First-principles data

| Formula | Symmetry | System | Theory | E_vac − E_CBM [eV] |
|---|---|---|---|---|
| rubidium gadolinium copper sulfide (RbGd₂CuS₄) | Cmcm | (001)-oriented surface, top layer S, then Gd, from the bulk band edges | r2SCAN | 3.87 |
| TeSeO(100) surface | P2₁/m | top layer Se, then O, from the bulk band edges | HSE06 | 4.12 |
| magnesium gallium vanadium oxide (MgGa₂V₃O₈) | C2/m | (110)-oriented surface, top layer Ga, then 4 O, from the bulk band edges | HSE06 | 3.82 |
| Ag3P11 | Cm | (20-1) surface, ending in 2 P over P and Ag, from the bulk band edges | r2SCAN | 4.11 |
| YCuOSe(001) surface | P4/nmm | top layer a half-occupied layer of Cu, then Se, from the bulk band edges | HSE06 | 3.24 |
| cesium potassium molybdenum oxide (CsKMo₃O₁₀) | P1̄ | (011)-oriented surface, top layer O, then O and CsO, from the bulk band edges | HSE06 | 3.23 |
| CuCd₂(PO₄)₂(100) surface | P1̄ | top layer a half-occupied layer of Cu, then O, from the bulk band edges | r2SCAN | 4.87 |
| Ca₃Al₃NbSi₂O₁₄(101̄0) surface | P321 | top layer O, then Ca, from the bulk band edges | HSE06 | 2.99 |
| La₂SiO₄Se(001) surface | Pbcm | top layer a half-occupied layer of LaSe, then O, from the bulk band edges | HSE06 | 0.89 |
| strontium zinc hafnium sulfide (Sr₂ZnHfS₅) | Cmc2₁ | (130)-oriented surface, top layer S, then S and S, from the bulk band edges | r2SCAN | 4.43 |
| CuFeS2 | I-42d | (101) surface, ending in half a plane of S over Fe, S and Cu, from the bulk band edges | r2SCAN | 5.85 |
| lithium yttrium tungsten oxide (LiYW₂O₈) | P2/c | (011)-oriented surface, top layer a half-occupied layer of Li₂O₂, then O, from the bulk band edges | r2SCAN | 3.94 |
| calcium iron gallium oxide (CaFeGaO₄) | Cmcm | (110)-oriented surface, top layer a half-occupied layer of Ca, then 2 O, from the bulk band edges | HSE06 | 0.80 |
| Tl₃SbS₄(11̄0) surface | P1̄ | top layer Tl, then Tl and S, from the bulk band edges | HSE06 | 3.27 |
| fergusonite YNbO₄(110) surface | - | top layer YO, then O, from the bulk band edges | r2SCAN | 1.51 |
| copper manganese vanadium oxide (CuMnVO₄) | Cmcm | (111)-oriented surface, top layer a half-occupied layer of Mn, then O, from the bulk band edges | r2SCAN+U | 4.15 |
| magnesium tin oxide (MgSn₂O₃) | Pnma | (100)-oriented surface, top layer O, then MgSn and Sn, from the bulk band edges | HSE06 | 3.43 |
| barium gold scandium telluride (BaAuScTe₃) | P2₁/m | (101̄)-oriented surface, top layer Ba, then Te, from the bulk band edges | HSE06 | 2.15 |
| barium nickel oxide (BaNi₄O₈) | R3̄m | (0001)-oriented surface, top layer a half-occupied layer of Ba, then 4 O, from the bulk band edges | HSE06 | 1.49 |
| CrO₂F₂(001) surface | P2₁/c | top layer F, then O, from the bulk band edges | r2SCAN+rVV10 | 6.44 |
| C₁₄H₈AgN₅(111̄) surface | C2/c | top layer 2 H, then 2 C, from the bulk band edges | HSE06 | 2.95 |
| vanadium cobalt antimonide (V₄Co₅Sb₅) | I4̄ | (312)-oriented surface, top layer CoSb, then V₄Co₃Sb₄, from the bulk band edges | r2SCAN | 3.92 |
| Ag₂In₂SeS₃(201̄) surface | C2 | top layer Ag, then S, from the bulk band edges | r2SCAN+rVV10 | 5.08 |
| Cs2MnSnTe4 | Fddd | (001) surface, ending in Cs over 2 Te, from the bulk band edges | HSE06 | 3.22 |
| calcium titanium oxide (CaTiO₃) | Cmcm | (001)-oriented surface, top layer O, then Ti₂O₂, from the bulk band edges | HSE06 | 3.60 |
| chalcopyrite MgGeP₂(101) surface | - | top layer a half-occupied layer of P, then Mg, from the bulk band edges | r2SCAN | 3.14 |
| potassium manganese oxide (KMnO₄) | Pnma | (210)-oriented surface, top layer O, then O and KMnO₂, from the bulk band edges | r2SCAN | 5.94 |
| barium strontium titanium selenide (BaSrTiSe₄) | P2₁/m | (101̄)-oriented surface, top layer Sr, then Se, from the bulk band edges | r2SCAN+rVV10 | 2.65 |
| PbPtF6 | R-3m | (10-10) surface, ending in F over 2 F and PbPt, from the bulk band edges | r2SCAN | 6.12 |
| ZnCN₂(110) surface | I4̄2d | top layer N, then C, from the bulk band edges | HSE06 | 2.59 |
| ZnNiP₄O₁₂(001) surface | C2/c | top layer O, then O and O, from the bulk band edges | HSE06 | 3.94 |
| lanthanum niobium oxide (La₃NbO₇) | C222₁ | (001)-oriented surface, top layer O, then O and LaNb, from the bulk band edges | r2SCAN | 2.47 |